The (110) facet of Ba4In2Te2Se5 (space group P4/mbm, #127) was studied in r²SCAN+rVV10, where its surface formation energy equals 0.6 J m-2.
Dy2AsSe (space group Pmmn, #59) was studied in r²SCAN+rVV10, where its mean atomic volume equals 24 Å3/atom.
Within the study of a defect (r²SCAN+rVV10, against HSE06's band edges), a titanium-on-tungsten substitution in WMo3Se8 (space group P-6m2, #187) is found to have a formation energy of the defect with the Fermi level at mid-gap, under growth conditions that favour it of 0.74 eV.
Cu2GaAlSe2S2 (space group C2, #5) was studied in a fit to the RPA's screening (on r²SCAN's bands), where its screening wave vector equals 1.26 Å⁻¹.
Within r²SCAN+U+rVV10, In2MoO6 (space group P321) is found to have a theoretical density of 6.43 g/cm³ and an energy relative to the most stable decomposition products of 17 meV per atom.
Within r²SCAN+U, HgMnTeO6 (space group P312, #149) is found to have a modulus of rigidity of 36 GPa and an E of 100 GPa.
LiMgPdAl (space group F-43m, #216) was studied in DFT-r2SCAN, where its mean atomic volume equals 15 Å3/atom.
Within DFT-r2SCAN, ThCu3 (space group Pmmn, #59) is found to have a formation energy from the elements of 0.0 eV atom⁻¹.
Within the study of adsorption in HSE06 (starting from r²SCAN's structures), the (101) facet of FeB-type LaCu is found to have an adsorption energy E_ads of H at the HSE06 level of -0.683 eV.
Within RPA on RPBE's orbitals, for r²SCAN's lowest face, FeSi (space group Pm-3m) is found to have an E_surf (RPA) of 1.77 J m-2.
HfNb2C2 (space group R-3m, #166) (rich: C) was studied in DFT-r2SCAN, where its γ (most stable face and termination, C-rich limit) equals 2.20 J m-2 and its electron work function for the energetically most favorable surface orientation and termination in the carbon-rich limit equals 4.08 eV.
Within DFT-r2SCAN, the (010) facet of ScTi2N3 (space group Immm, #71) (remark: on (010), next to N and Ti) is found to have a r2SCAN E_act for H2_ads dissociation of 0.81 eV, an activation barrier Ea for dissociative adsorption of H2(g) calculated with the r2SCAN functional of 0.709 eV, a r2SCAN final-state (FS) energy of H2 split into neighbouring adsorbates of 0.57 eV and a r2SCAN saddle-point energy for H2 dissociation of 0.71 eV.